First-principles data

SevenNet-0 (machine-learned potential) predicts that a Li dopant on an Ag site in Au₃Ag in Cmmm, No. 65 (1 out of 8) has a substitution energy E_sub of -1.11 eV.

BEEF-vdW gives a Pt dopant on a Rh site (site 2 of 2) in NbRh in Pmma, No. 51 (1 out of 12) (remark: doubtful: it includes the strain energy of another functional's geometry) a substitution energy E_sub of -0.48 eV.

r²SCAN+SOC gives a Pt dopant on an In site in chalcopyrite AgInTe₂ (1 out of 8) (remark: doubtful: it includes the strain energy of another functional's geometry) a substitution energy E_sub of 1.91 eV.

r2SCAN predicts that a Te dopant on an I site (next to 2 In, 3 Rb and 1 Tl) in Rb₂TlInI₄ in P2/m, No. 10 (1 out of 16) has a substitution energy E_sub of 1.83 eV.

r²SCAN+SOC gives a Hf dopant on a Ti site (14-fold site) in Ti₁₀Sn₇ in P3̄1m, No. 162 (1 out of 20) a substitution energy E_sub of 0.09 eV.

SevenNet-0 (machine-learned potential) gives a Nb dopant on a Pt site in Sn₃PtS₇Te in R3m, No. 160 (1 out of 4) a substitution energy E_sub of -2.37 eV.

SevenNet-l3i5 (machine-learned potential) gives a Ga dopant on a Sn site (site 4 of 5) in Sn₇Ge₂Si₇ in P2, No. 3 (1 out of 14) a substitution energy E_sub of -0.30 eV.

r2SCAN gives a Co dopant on a Pd site (next to 4 Pd and 8 V) in V₂Pd₃ in I4/mmm, No. 139 (1 out of 15) a substitution energy E_sub of 0.46 eV.

PBEsol predicts that a Zr dopant on an Y site in YScIn₂N₄ in P2₁/m, No. 11 (1 out of 4) has a substitution energy E_sub of 0.59 eV.

r2SCAN predicts that a Sb dopant on a Se site (site 1 of 4) in TaMoS₂Se₂ in P3m1, No. 156 (1 out of 12) (remark: doubtful: it includes the strain energy of another functional's geometry) has a substitution energy E_sub of 2.03 eV.

TPSS gives S substituting for N in Zr5Al3N in P63/mcm (1 in 4) (remark: doubtful: it includes the strain energy of another functional's geometry) a substitution energy E_sub of 0.40 eV.

r2SCAN predicts that a Ti dopant on a Zr site (next to 2 N and 2 Ru) in Zr₄RuN₂ in Cmcm, No. 63 (1 out of 16) has a substitution energy E_sub of 0.30 eV.

MACE-MPA-0 (machine-learned potential) gives an Al dopant on a Ge site in CaYPd₅Ge₂ in P4/mmm, No. 123 (1 out of 8) a substitution energy E_sub of -0.25 eV.

PET-OMat-S (machine-learned potential) gives a Rh dopant on a Co site in ScMnCo₂C in P2/m, No. 10 (1 out of 12) a substitution energy E_sub of -0.26 eV.

PBEsol gives a S dopant on an O site in SrCu₂O₄ in I4₁/a, No. 88 (1 out of 16) a substitution energy E_sub of 2.04 eV.

BEEF-vdW gives a Ge dopant on an Al site in WCrFeAl in F4̄3m, No. 216 (1 out of 8) (remark: doubtful: it includes the strain energy of another functional's geometry) a substitution energy E_sub of 0.59 eV.